| formula | symmetry | theory | result |
|---|---|---|---|
| rhombohedral Mg2AgB3 | R-3m | r²SCAN | G 82 GPa; Young's modulus of elasticity 200 GPa |
| Li2Zn2Ga2AsP3 | P-4m2 | HSE | formation energy from the elements -0.54 eV per atom |
| tetragonal Ca9La6Mg4Ag20Au6Te15 | P4/mmm | GGA-PBEsol | formation energy from the elements -0.86 eV per atom |
| monoclinic Ga2As2H2ICl | Pm | r²SCAN | calculated Kane energy at the minimum direct band gap 1.39 eV |